DFT results

Compound; System; Functional; Remark; Average back-bond ICOHP to Ta before surface modification (bonds that stay intact, surface Ta that receives 2 added Cl) [eV]; Average back-bond ICOHP to Ta after surface modification (unbroken bonds, surface Ta with 2 added Cl) [eV]
Ta(110) slab, initially bare, with Cl surface coverage of 9.8 atoms per square nanometre; in-plane supercell area: 0.92 nm2; r²SCAN+rVV10; from a provisional projection; -2.38; -2.20